Computed values

Formula, Symmetry, Case, Theory, Remark, Result
monoclinic zirconium(IV) oxide, -, "substitutional Hf impurity at the Zr site complexed with a substitutional Si impurity at the Zr site (HfZr–SiZr), charge -1, spin 1/2, about C1 symmetry, nucleus: O with 1 Si at 1.67 Å and 2 Zr at 2.12 to 2.20 Å, 1.67 Å from the atom with the most spin", hybrid DFT (HSE06), -, isotropic ¹⁷O hyperfine coupling a -50.9 MHz; axial ¹⁷O hyperfine coupling b (A∥ = a + 2b) -9.49 MHz; quadrupole coupling eQVzz/h of ¹⁷O -2.88 MHz; field-gradient asymmetry η 0.57; net spin on the atom (in its Voronoi cell) 0.057 electrons; net s spin on the atom (in its PAW sphere) 0.006 electrons
C diffusion along the coincidence interface between Mo (110) and Ru (0001), -, "CSL-type match of 15:16 surface cells, in-plane rotation 24.7°, Ru strain 3% and 0.9%", DFT (PBEsol), the same calculation in r2SCAN missed its lab check; an idealized interface, "activation energy including any defect formation (along [-111]) 1.82 eV; activation energy including any defect formation (along [1-12]) 1.82 eV; activation energy in the easiest direction minus the bulk's 0.48 eV; activation energy in the easiest direction minus the bulk's, plus the segregation energy -0.75 eV"
2H-MoTe2, P63/mmc, Ca on Mo's site, r²SCAN+rVV10 with HSE06 band edges, such peaks were too low in GaN, emission peak if radiative (hole capture at charge -2) 0.82 eV
aqueous-phase deprotonation reaction [Cr(NO₃)(H₂O)₅]²⁺ → [Cr(NO₃)(OH)(H₂O)₄]⁺ + H⁺, -, "ligand, in any protonation state: nitrate", ωB97M-V/SMD//B3LYP-D4 with no outer waters and a literature proton hydration energy, this method missed its lab check; the method's mean absolute error on like measurements is 4.1 log units; a structure keeps a stray imaginary mode, pKa at 25 °C -3.6; standard Gibbs energy of reaction at 25 °C -20.7 kJ/mol
copper (Cu), Fm3̄m, "Br adatom on the (100) surface, unreconstructed vicinal (9 1̄ 1) surface, steps along [011], terrace width 11.4 Å, one Br per 7.6 Å of step length, Br at a mid-terrace site coordinated to 1 terrace Cu", DFT (PBEsol), -, height above the unrelaxed terrace 2.26 Å; shortest Br-Cu distance 2.28 Å
a-Ga-Zn-O (cation ratio Ga:Zn = 1:1), -, hydroxyl's O at interstitial H (charge +1), LAK on r²SCAN geometries, such values missed their lab check; a learned potential made the glass; some sites include a lasting rearrangement of the glass, size of the quadrupole coupling C_Q of ¹⁷O (mean over the 9 sites where it's bonded to 1 Ga and 2 Zn) 5.03 MHz; size of the quadrupole coupling C_Q of ¹⁷O (mean over the 5 sites where it's bonded to 3 Zn) 5.98 MHz
B-O bond cleavage in B(OH)₂-OSi(OH)₃ (a borosilicate glass cluster model) by H₃PO₄ with H₃O⁺ in aqueous solution, -, "3 more waters included explicitly, 1 mol dm⁻³ etchant with its components already associated, proceeds associatively", PBE0-D3(BJ)/SMD//B3LYP-D4, this method missed its lab check; the change with temperature is unreliable, "log10 of the Eyring rate per bond in s⁻¹ (80 °C, 1 mol/L of preassociated etchant) 2.4; log10 of the Eyring rate per bond in s⁻¹ (160 °C, 1 mol/L of preassociated etchant) 2.2"
chlorine–oxygen-vacancy complex in the vicinity of the Si(001)–Si₄O₅N₂ interface, -, 0.3 Å into the a-Si₄O₅N₂ from interface 1, DFT (r2SCAN), one site in one model; the passivant doesn't stay bonded at the defect; its depth differs with its charge; the same calculation in HSE06 missed its lab check, transition level above valence band of Si (0/-1) 0.53 eV